DFT results

[HSE06 on r2SCAN geometries] amorphous InGaZnO4 of low density (5.24 g/cm³), O atom (bonded to 2 Ga and 1 Zn at 1.82 to 1.97 Å), defect-free, quenched sample 2 (remark: such values missed their lab check; a learned potential made the glass): C_Q(¹⁷O) = 4.47 MHz